Calculated properties

With r²SCAN, we obtain for Au on Si's site next to interstitial C in diamond cubic Si (space group Fd-3m) (charge -2, Cs symmetry, local vibrational mode: the highest of 2) a fractional contribution of the defect's carbon atom to the kinetic energy of the mode of 0.84, a mode KE fraction on one Si (1.81 Å from defect C) of 0.09, a mode KE fraction on one Si (1.82 Å from defect C) of 0.04, a mode KE fraction on one Si (1.85 Å from defect C) of 0.03 and a vibration angle of the defect's C atom from a ⟨111⟩ direction of 15 degrees. With r²SCAN, we obtain for S on C's site next to interstitial H in 4H-SiC (space group P63mc) (4H polytype, charge +1, Cs symmetry, local vibrational mode: the 3rd highest of 3) a fractional contribution of the defect's hydrogen atom to the kinetic energy of the mode of 0.94 and an angle of the mode eigenvector to the crystallographic c axis at the defect's hydrogen atom of 20 degrees. With r²SCAN, we obtain for Si on Hf's site next to Sn on Hf's site in monoclinic HfO2 (space group P21/c) (charge +1, C1 symmetry, local vibrational mode: the highest of 3, mainly a stretch of O-Si) a mode kinetic energy fraction on O at 1.64 Å from the defect's Si of 0.54, a fractional contribution of the defect's silicon atom to the kinetic energy of the mode of 0.30, a KE(O)/KE(mode) for O at 1.66 Å from defect Si (higher ratio of 2 such atoms) of 0.04 and a fraction of the mode's kinetic energy on an O atom 1.66 Å from the defect's Si (smaller fraction of 2 such atoms) of 0.03.